{"formula": "GeSnS2Se2", "case": "sheet", "xc": "DFT-PBE", "ionization energy [eV]": 6.0}